Simulation summary

formula; symmetry; system; method; volume [Å³ per atom]
germanium tetrafluoride (GeF4); I-43m, No. 217; at 6 GPa; PBEsol+D3(BJ); 12.2
AgCuZnSiSe4; I-4, No. 82; -0.5% (100) biaxial strain; r2SCAN; 22.5
HfRu2Ga; P4/mmm, No. 123; -; r2SCAN; 15.1
TaNb2Sb3; Imm2; at 1.5 GPa; MACE-MPA-0 (machine-learned potential); 21.3